Computed values

BAs (F-43m), coherent twin boundary on (111), a rotation twin by HSE06 on r2SCAN geometries (remark: not checked against measurements) → planar fault energy 14.4 mJ/m²
aq. reaction producing SiF(OH)<sub>2</sub>(CH<sub>3</sub>) + SiH<sub>3</sub>(OH) from Si(OH)<sub>2</sub>(CH<sub>3</sub>)(OSiH<sub>3</sub>) + HF, in pure water, 1 M undissociated molecules, continuum solvation only by ωB97M-V/SMD//B3LYP-D4 (remark: checked against only a few measurements; the continuum hydrates HF too weakly) → ΔG at 25 °C -34.7 kJ/mol, electronic reaction energy -27.6 kJ/mol
AlRh (Pm-3m), suspended (110)-oriented film, 1.05 nm in thickness,, 5 atomic layers thick, top surface covered by an ordered oxygen overlayer at 8 atoms nm⁻², T = 300 K, current ∥ [001] by r2SCAN (remark: not checked against measurements) → conductance per unit width in the ballistic limit (Fermi energy shifted by -0.2 eV) 8.70 G₀/nm, conductance per unit width in the ballistic limit (Fermi energy shifted by -0.1 eV) 9.02 G₀/nm, conductance per unit width in the ballistic limit (Fermi energy shifted by +0.1 eV) 8.18 G₀/nm, conductance per unit width in the ballistic limit (Fermi energy shifted by +0.2 eV) 8.33 G₀/nm
SiMe3(OH) adsorbed on bare cubic TaN(100), distorted, intact molecule, surface coverage 0.65 nm^-2 by r2SCAN+rVV10 (remark: the thin slab distorts; the surface is metastable, as it has a lower form; at best metastable, as a reacted form is lower in r2SCAN+rVV10) → adsorbate charge state from Bader charge analysis (net charge, electron gain negative) -0.03 e, Δφ upon adsorption -0.64 eV
underdense amorphous InGaZnO<sub>4</sub> of density 5.53 g/cm³, Ga atom (bonded to 4 O; 2.87 Å from the defect) at interstitial H (charge +1; as a hydroxyl; nearest metals Zn at 2.5 Å, In at 2.6 Å, In at 2.6 Å, In at 2.7 Å and Ga at 2.9 Å) by HSE06 on r2SCAN geometries (remark: such values missed their lab check; a learned potential made the glass) → ⁷¹Ga quadrupolar coupling constant C_Q 15.9 MHz
RhCl⁻ formation by electron attachment to gas-phase RhFCl with loss of a neutral fluorine atom by B2GP-PLYP-D3(BJ)//ωB97X-D3(BJ) (remark: not checked against measurements) → thermochemical threshold E<sub>th</sub>(0 K) 2.49 eV
Co(CO)<sub>3</sub>⁺ + NO⁻ channel in the electron-impact ion-pair dissociation of gas-phase Co(CO)<sub>3</sub>(NO) by ωB97M-V//ωB97X-D3(BJ) (remark: not checked against measurements; far from the other functionals; spin-contaminated) → thermochemical threshold E<sub>th</sub>(0 K) 8.33 eV
gas-phase dissociative ionization e⁻ + HfCl4(OMe2) → HfCl4⁺ + Me2O + 2 e⁻ by ωB97M-V//ωB97X-D3(BJ) (remark: not checked against measurements) → thermochemical threshold E<sub>th</sub>(0 K) 12.20 eV
pair of neutral Na and V atoms in vacuum, lowest state found, head-on (180° c.m. scattering), c.m. energies by scalar-relativistic r2SCAN (remark: not checked against measurements; r2SCAN's free V atom has a configuration that isn't the lowest in CCSD(T)) → distance of closest approach at 1 eV 2.005 Å, distance of closest approach at 3 eV 1.735 Å, distance of closest approach at 10 eV 1.404 Å, distance of closest approach at 30 eV 1.149 Å, distance of closest approach at 100 eV 0.862 Å, distance of closest approach at 300 eV 0.607 Å
complex of MoO<sub>2</sub>I<sub>2</sub> with atomic hydrogen that precedes the gas-phase abstraction yielding MoO<sub>2</sub>I and HI, spin doublet by r2SCAN-D4//ωB97X-D3(BJ) (remark: not checked against measurements) → relative enthalpy ΔH at 298 K (isolated reactants taken as zero) -57.2 kJ/mol
fluorinated wurtzite ZnO(10-10), with 11.9 F per nm², surface Zn atom (bonded to 3 O, and to Cl of the adsorbate; 2.6 Å below the adsorbate-free surface's top heavy atom) beside reacted MoO2Cl2 (split into ClMoO2 (on F, O and Zn) and Cl (on Zn)), at a coverage of 0.75/nm² by HSE06 ΔSCF on r2SCAN+rVV10 geometries (remark: its lab check passed, but had no case like this; the surface is metastable, as it has a lower form; other products may be lower) → E<sub>B</sub>(Zn 2p3/2) − E<sub>B</sub>(substrate Zn 2p3/2) 0.22 eV
amorphous indium gallium oxide with an atomic In:Ga ratio of 1:1, In atom (neighbours O at 2.10, 2.16, 2.20, 2.22 and 2.57 Å; H at 1.91 Å; nearest metal In at 3.22 Å; 1.91 Å from the defect) at an O vacancy holding one H (charge +1; as H on metal; the missing O was bonded to 4 In; nearest metals In at 2.2 Å, In at 2.3 Å, In at 2.4 Å, In at 2.5 Å and In at 3.7 Å) by r2SCAN (remark: not checked against measurements; a learned potential made the glass; without the cell's charged background, about 0.2 eV higher per unit of positive charge; with the core hole its sign may differ) → initial-state contribution to the In 1s binding energy shift from the average over In atoms in the defect-free film 0.30 eV, initial-state indium 1s core-electron binding energy minus that of the same atom without the defect 0.26 eV
bare Si(100) in the p(2×2) buckled-dimer reconstruction, Si atom (in F3Si; bonded to 3 F, and to Si of the surface) of reacted SiF4 (split into F3Si (on Si) and F (on Si)), at a coverage of 0.85/nm² by r2SCAN on r2SCAN+rVV10 geometries (remark: other products may be lower) → ground-state QTAIM charge of Si 2.11 e, atoms-in-molecules (AIM) charge on Si with the core vacancy present and its charge counted 2.17 e, Bader electrons gained by the adsorbate upon core-hole creation (overestimates the charge transfer) 0.57
gas-phase reaction ZnCl2(NCMe) → ZnCl2 + MeCN, NCMe: acetonitrile by a collision-limit estimate on PBE0-D3(BJ) (remark: not checked against measurements) → upper bound on log10(k∞/s⁻¹) at 200 °C 8.5, upper bound on log10(k∞/s⁻¹) at 300 °C 9.6, upper bound on log10(k∞/s⁻¹) at 400 °C 10.4
wurtzite Zn<sub>0.67</sub>Mg<sub>0.33</sub>O doped with Na on 4.17% of cation sites and charge-compensated by vacancies on 2.08% of the O sites, zero stress, single Zn<sub>30</sub>Mg<sub>16</sub>Na<sub>2</sub>O<sub>47</sub> SQS, lowest-energy unconstrained switching path found, 48 f.u. reversed by PBEsol (remark: not checked against measurements; its saddle is one of uniform reversal) → polarization reversal barrier 46.5 meV per formula unit
monoclinic (P21/c) HfO2, clamped to the polar phase's (001) plane at -2% biaxial strain, in its own lowest orientation by LDA (remark: not checked against measurements) → average low-frequency dielectric constant at constant strain 16.7, static ε^S<sub>33</sub> in the film frame, long axis along the normal and twofold axis in the plane 14.2, orientationally averaged ε<sub>∞</sub> 5.03, lowest eigenvalue of the clamped static dielectric tensor 13.9, intermediate principal low-frequency dielectric constant at constant strain, ionic plus electronic 17.5, maximum principal static dielectric constant, strain-clamped 18.7
one Br atom on free-standing monolayer h-BN with a four-atom hole (one N and its three neighbours) whose 6 rim atoms are replaced by O by HSE06-D3(BJ) on r2SCAN+rVV10 geometries (remark: r2SCAN+rVV10 missed the one such barrier measured; partly strain, at r2SCAN+rVV10's lattice constant) → E(TS) − E(sheet) − E(free atom) for passage through the sheet 1.53 eV, energy relative to ½ Br2 (at the transition state for passing through) 2.68 eV, energy relative to an adatom on the pristine sheet (at the transition state for passing through) 1.96 eV
pair of neutral Mn and Ni atoms in vacuum, best candidate found for the electronic ground state by scalar-relativistic r2SCAN → energy of the highest occupied orbital at an internuclear distance of 0.6 Å -4.58 eV, energy of the highest occupied orbital at an internuclear distance of 0.7 Å -4.20 eV, energy of the highest occupied orbital at an internuclear distance of 0.8 Å -4.40 eV, energy of the highest occupied orbital at an internuclear distance of 0.9 Å -3.57 eV, energy of the highest occupied orbital at an internuclear distance of 1 Å -3.44 eV, energy of the highest occupied orbital at an internuclear distance of 1.1 Å -3.71 eV
methylated amorphous SiO<sub>2</sub> with 2.8 Si-CH<sub>3</sub>/nm² and 1.4 OH/nm² (model of SiOCH), reaction C8H18O3P* + H2 → OctPO3H2 + H* at a full inhibitor layer of octylphosphonic acid (bound by OctPO3H2 + OH* → PC8H18O3* + H2O; 0.7 per nm²), 1.45 nm² supercell by HSE06-D3(BJ)//r2SCAN+rVV10 (remark: r2SCAN+rVV10 missed its lab check on layers' densities and losses; crowded by its periodic images; one patch of a glass that a learned potential made; the slab may have a lower form) → reaction barrier from the adsorbed state 1.50 eV, E<sub>TS</sub> relative to the separated reactants 1.34 eV
polar orthorhombic (Pca21) Hf0.5Zr0.5O2 with Co on 6.25% of the cation sites and compensating vacancies on 3.12% of the O sites, stress-free, one quasi-random Hf15Zr15Co2O62 cell, single domain, axis 1 the long one and 3 along the polarization as counted from fluorite by PBEsol (remark: not checked against measurements; the gap is narrow, which makes responses unsure) → stress-form piezoelectric constant (e33) -0.90 C/m2, stress-form piezoelectric constant (e31) -0.78 C/m2, stress-form piezoelectric constant (e32) -1.19 C/m2, stress-form piezoelectric constant (e15) 0.01 C/m2, stress-form piezoelectric constant (e24) 0.67 C/m2
tetragonal TiPbO<sub>3</sub>, substitutional fluorine impurity at the oxygen site (FO), at the 1b Wyckoff position with 1 Ti nearest neighbours, average distance 1.76 Å by r2SCAN → unpaired-electron count n<sub>unp</sub> at a net charge of +1 0.0, unpaired-electron count n<sub>unp</sub> at a net charge of 0 1
MoO(CH<sub>2</sub>CHCH<sub>2</sub>)* → MoO* + CH<sub>2</sub>CHCH<sub>2</sub>* on Mo(321) by RPBE//rev-vdW-DF2 → activation energy from the adsorbed reactant 0.56 eV
Cu2O(100) with 5.6 bridging OH per nm² (a model of copper's native oxide), reaction C3H9Si* + H2O → C3H10OSi + H* at a full inhibitor layer of (dimethylamino)trimethylsilane (bound by SiMe3(NMe2) + H* → SiC3H9* + C2H7N; 2.8 per nm²), 1.43 nm² cell by rev-vdW-DF2//r2SCAN+rVV10 (remark: r2SCAN+rVV10 missed its lab check on layers' densities and losses) → reaction barrier from the adsorbed state 1.21 eV, E<sub>TS</sub> relative to the separated reactants 1.11 eV, reaction energy before product desorption, relative to the separated reactants -0.33 eV, E(separated products) − E(separated reactants) 0.40 eV, by-product desorption energy 0.73 eV
fourth transition state in the aqueous cleavage of the Si-N bond of Si(OH)3-NH2 (a cluster model of silicon nitride) by OH⁻, 1 further explicit water, etchant at 1 mol/L, associative path; at this point: Si-N breaks by B3LYP-D4/C-PCM → Si–N_LG distance (LG: leaving group) 2.430 Å, imaginary frequency (absolute value) 168 cm-1